First-principles data

| Crystal | Case | Functional | Remark | Result |
|---|---|---|---|---|
| amorphous SiO₂ surface with an OH density of 4.1 nm⁻² | MoCl5 adsorbed on a full inhibitor layer of butyltrihydroxysilane (bound by Si(nBu)(OH)3 + H* → SiC4H11O2* + H2O; 2.8 per nm²), 1.45 nm² cell, gas at 10 Pa | transition-state theory on rev-vdW-DF2//r2SCAN+rVV10 | not checked against measurements; one patch of a glass that a learned potential made; the slab has a lower form; with estimated vibrations | log10 θeq of the intact molecule at 400 °C, neglecting reactions -6.6 |
| a-Si₃N₄ with an areal density of 4.3 per nm² for NH₂ and 4.3 per nm² for NH | benzaldehyde adsorbed, 1.16 nm² cell, gas at 10 Pa | transition-state theory on optB88-vdW//r2SCAN+rVV10 | not checked against measurements; one patch of a glass that a learned potential made; the slab has a lower form | log10 θeq of the intact molecule at 250 °C, neglecting reactions -5.4 |
| amorphous Al₂O₃ surface with an OH density of 7.2 nm⁻² | Mo(CO)6 adsorbed on a full inhibitor layer of ethanethiol (bound by EtSH + OH* → C2H5S* + H2O; 4.5 per nm²), less one molecule per cell,, 1.11 nm² cell, gas at 10 Pa | transition-state theory on optB88-vdW//r2SCAN+rVV10 | not checked against measurements; one patch of a glass that a learned potential made; the slab has a lower form; with estimated vibrations | log10 θeq of the intact molecule at 250 °C, neglecting reactions -5.4 |
| bare W(110) | bis(acetylacetonato)dioxomolybdenum adsorbed, 1.48 nm² cell, gas at 10 Pa | transition-state theory on r2SCAN+rVV10 | the adsorbed molecule has a nearly broken bond | log10 θeq of the intact molecule at 250 °C, neglecting reactions 0.0 |